Simulation summary

| Formula | System | Method | Kinetic energy of the TiCl along the normal (at 13.32 fs) [eV] | Kinetic energy of the TiCl along the normal (at 24.46 fs) [eV] | Kinetic energy of the TiCl along the normal (at 39.51 fs) [eV] | Kinetic energy of the TiCl along the normal (at 59.11 fs) [eV] | Kinetic energy of the TiCl along the normal (at 84.37 fs) [eV] | Kinetic energy of the TiCl along the normal (at 118.05 fs) [eV] |
|---|---|---|---|---|---|---|---|---|
| bare TiN(100) + 2.8 Cl/nm² | recoil ejection of TiCl from the surface, TiCl launched as a whole with 8.573 eV along the outward normal, its Ti having 5 bonds to surface N and lying 2.31 Å below the outermost atom, 0.71 nm² surface cell, T = 0 K, single trajectory | r2SCAN molecular dynamics | 7.55 | 5.92 | 3.82 | 2.16 | 1.26 | 0.70 |